Relaxed structures from a DFT study of the aqueous cleavage of the Si-N bond of Si(NH2)3-N(SiH3)2 (a cluster model of silicon nitride) by HO2⁻ (keeping its O-O bond); 3 further explicit waters

They can include metastable forms and fragments. Learned potentials proposed many of the starting structures.

An intermediate (19 H, 4 N, 5 O and 3 Si atoms, charge -1, singlet), relaxed in B3LYP-D4 in a continuum of water:
31
pbc="F F F"
N -0.915 -1.215 1.092
Si -0.467 -0.439 -0.421
N -1.472 -0.333 -1.817
N -1.782 1.147 0.344
N 0.593 -1.786 -1.051
Si 2.288 -1.482 -1.099
Si -0.092 -3.241 -1.659
O 0.476 0.285 3.05
O 1.294 1.193 2.233
O 0.47 3.381 -0.664
O 0.073 3.455 2.123
O 0.773 0.664 -0.223
H -1.851 -1.073 1.467
H -0.678 -2.202 1.17
H -1.177 -0.74 -2.699
H -2.222 0.338 -1.946
H -1.493 1.443 1.279
H -1.723 1.979 -0.248
H 2.897 -1.197 0.227
H 2.704 -0.404 -2.036
H 2.952 -2.723 -1.6
H 0.852 -4.384 -1.528
H -0.465 -3.167 -3.103
H -1.335 -3.59 -0.921
H 0.587 4.087 2.647
H 0.01 -0.282 2.373
H 0.589 2.403 -0.668
H -2.77 0.89 0.404
H 0.561 2.556 2.224
H 0.322 3.564 0.291
H 1.002 0.871 0.758
